| compound | space group | method | result |
|---|---|---|---|
| CdMo6S8 | R-3 | r2SCAN meta-GGA | ρ_calc 5.65 g/cm^3; signed distance to the hull of all other phases (positive above) 4 meV/atom; cohesive energy 4.69 eV atom⁻¹; electronic density of states at the Fermi level N(EF) 0.61 per eV per atom |
| Al₁₂O₁₇ | Cmcm | r²SCAN+rVV10 | ρ_calc 3.22 g/cm^3; signed distance to the hull of all other phases (positive above) 128 meV/atom; cohesive energy 6.38 eV atom⁻¹ |
| Ni₄HfSc₂Ge₂Si₂ | Immm | r2SCAN meta-GGA | ρ_calc 7.43 g/cm^3; signed distance to the hull of all other phases (positive above) 12 meV/atom; cohesive energy 5.38 eV atom⁻¹; electronic density of states at the Fermi level N(EF) 0.54 per eV per atom |
| CaMg2 | P63/mmc | r2SCAN meta-GGA | ρ_calc 1.74 g/cm^3; signed distance to the hull of all other phases (positive above) -54 meV/atom; cohesive energy 1.97 eV atom⁻¹; electronic density of states at the Fermi level N(EF) 0.57 per eV per atom |
| Zn₂Pd₃Mn | P2/m | r2SCAN meta-GGA | ρ_calc 9.82 g/cm^3; signed distance to the hull of all other phases (positive above) 15 meV/atom; cohesive energy 3.64 eV atom⁻¹; electronic density of states at the Fermi level N(EF) 0.19 per eV per atom |
| Sc₁₈CsTe₂₁ | P6̄2m | r²SCAN+rVV10 | ρ_calc 5.12 g/cm^3; signed distance to the hull of all other phases (positive above) 25 meV/atom; cohesive energy 4.63 eV atom⁻¹; electronic density of states at the Fermi level N(EF) 0.41 per eV per atom |
| Ag2Co2Te5Se | Pmmn | r2SCAN meta-GGA | ρ_calc 7.19 g/cm^3; signed distance to the hull of all other phases (positive above) 77 meV/atom; cohesive energy 2.99 eV atom⁻¹; electronic density of states at the Fermi level N(EF) 0.37 per eV per atom |
| Al₂MgGeO₆ | R3 | r2SCAN meta-GGA | ρ_calc 4.55 g/cm^3; cohesive energy 5.78 eV atom⁻¹ |
| HgHf₃B₅H | P3̄m1 | r2SCAN meta-GGA | ρ_calc 11.72 g/cm^3; signed distance to the hull of all other phases (positive above) 48 meV/atom; cohesive energy 6.12 eV atom⁻¹; electronic density of states at the Fermi level N(EF) 0.11 per eV per atom |
| NbDyCa₂O₆ | Pc | r2SCAN meta-GGA | ρ_calc 5.51 g/cm^3; signed distance to the hull of all other phases (positive above) 19 meV/atom |
| InScBa₂TeSe₄ | Cmc2₁ | r²SCAN+rVV10 | ρ_calc 5.43 g/cm^3; signed distance to the hull of all other phases (positive above) 43 meV/atom; cohesive energy 4.49 eV atom⁻¹ |
| TlInS2-II | R-3m | r²SCAN+rVV10 | ρ_calc 6.69 g/cm^3; signed distance to the hull of all other phases (positive above) -27 meV/atom; cohesive energy 3.50 eV atom⁻¹ |
| ZnTeO₄ | P2₁/c | r2SCAN meta-GGA | ρ_calc 6.32 g/cm^3; signed distance to the hull of all other phases (positive above) -27 meV/atom; cohesive energy 3.77 eV atom⁻¹ |
| ThZr2N4 | Cmcm | r2SCAN meta-GGA | ρ_calc 8.21 g/cm^3; signed distance to the hull of all other phases (positive above) -26 meV/atom; cohesive energy 7.04 eV atom⁻¹ |
| Sn₂W₃Sc₆C₆ | P3̄1m | r2SCAN meta-GGA | ρ_calc 7.21 g/cm^3; signed distance to the hull of all other phases (positive above) 55 meV/atom; cohesive energy 6.44 eV atom⁻¹; electronic density of states at the Fermi level N(EF) 0.30 per eV per atom |
| Ba₃GeO | Cmcm | DFT (PBEsol) | ρ_calc 5.63 g/cm^3; signed distance to the hull of all other phases (positive above) 129 meV/atom; electronic density of states at the Fermi level N(EF) 0.35 per eV per atom |